| Compound | Space group | Theory | Remark | Energy of mixing from Au2MgSiS3Se and Au2MgGeS3Se in the Cm structure [meV/atom] |
|---|---|---|---|---|
| ordered Au2MgSi0.5Ge0.5S3Se | Cm | DFT (LDA) | doubtful: it includes the strain energy of another functional's geometry | 0.362 |